Simulation summary

According to r²SCAN, orthorhombic Ba2Pd6BiP [Pmmn] has a resistivity times mean free path along worst axis of 72.3 ×10⁻¹⁶ Ω m².
At the r²SCAN level, Fe2CoIr5 [I4/mmm] shows a resistivity times mean free path along worst axis of 12.2 ×10⁻¹⁶ Ω m².
At the r²SCAN level, tetragonal CaAg2Al2 [I4/mmm] shows a resistivity times mean free path along worst axis of 14.1 ×10⁻¹⁶ Ω m².
According to r2SCAN+rVV10, monoclinic Sr4Sn2Bi5 [P2/m] has a resistivity times mean free path along worst axis of 25.6 ×10⁻¹⁶ Ω m².
At the r²SCAN level, tetragonal V2Rh3In [P4/mmm] shows a resistivity times mean free path along worst axis of 19.5 ×10⁻¹⁶ Ω m².
According to r²SCAN, Ba8In [I4/mmm] has a resistivity times mean free path along worst axis of 64.7 ×10⁻¹⁶ Ω m².
At the r²SCAN level, Ca2Au3Ga4Ge [P-4m2] shows a resistivity times mean free path along worst axis of 22.1 ×10⁻¹⁶ Ω m².
At the r²SCAN level, YPdAg [Cmcm] shows a resistivity times mean free path along worst axis of 21.2 ×10⁻¹⁶ Ω m².
According to r²SCAN, Rh3Ir2Pt3 [Immm] has a resistivity times mean free path along worst axis of 5.80 ×10⁻¹⁶ Ω m².
At the r²SCAN level, Hf2MoZn [P4/mmm] shows a resistivity times mean free path along worst axis of 13.7 ×10⁻¹⁶ Ω m².
According to r2SCAN+rVV10, monoclinic Hf5Te8 [C2/m] has a resistivity times mean free path along worst axis of 102 ×10⁻¹⁶ Ω m².
According to r²SCAN, tetragonal CaRuRhC2 [I-4m2] has a resistivity times mean free path along worst axis of 21.1 ×10⁻¹⁶ Ω m².